- cubic Na3Al2V3O12 (sodium aluminum vanadium oxide) [Ia-3d], (100) face: r²SCAN (remark: may be polar) surface energy γ 1.01 J m⁻²
- tetragonal Fe-Co-Cu-Ga compound Fe15Co12Cu2Ga3 [P4/mmm], (001) face: RPBE (remark: on the Fe side of (001), next to Fe) activation barrier E_a for dissociating gaseous N2 on the surface, calculated with the RPBE functional 0.88 eV, activation barrier E_a for N2(ads) dissociation calculated with the RPBE functional 1.19 eV, E_TS for N2 dissociation in RPBE 0.88 eV, E_ads(dissociated N2, adjacent fragments, RPBE) -1.47 eV
- tetragonal AgCd2AlS4 (silver cadmium aluminum sulfide) [I-42m], (101) face: r²SCAN (remark: may be polar) surface energy γ 0.69 J m⁻²
- hexagonal GaTaTe2 (gallium tantalum telluride) [P-6m2], (10-13) face: r²SCAN (remark: perhaps lowered by a distortion) surface energy γ 0.18 J m⁻²
- orthorhombic CuCoVO4 (copper cobalt vanadium oxide) [Cmcm]: r²SCAN+U density 5.12 g/cm^3, decomposition energy ΔE_d (compound minus competing phases) 22 meV/atom
- triclinic AlIn2MgSb3Te [P1]: r²SCAN+rVV10 atomic volume 33.1 A^3/atom
- rhombohedral Mg8Al16O31 (magnesium aluminum oxide) [R3m]: r²SCAN E_f -3.18 eV/atom
- rhombohedral Na3AgMo2O8 (sodium silver molybdenum oxide) [R-3m], (12-32) face: r²SCAN (remark: perhaps lowered by a distortion) surface energy γ 0.57 J m⁻²
- triclinic Zn8Cu16Ge7SiS32 [P1], ISPIN = 1: r²SCANh E_f -0.60 eV/atom
- orthorhombic NbSiO [Cmcm]: r²SCAN density 6.00 g/cm^3, cohesive energy (E_coh) 5.79 eV/atom, DOS at the Fermi level 0.324 per eV per atom
- rhombohedral LaPaC2 (lanthanum protactinium carbide) [R-3m], (10-17) face: r²SCAN+rVV10 surface energy γ 1.26 J m⁻²
- orthorhombic Ta3W2AuSb (tantalum tungsten gold antimonide) [Cmmm]: r²SCAN magnetization M 0.00 Bohr magnetons per atom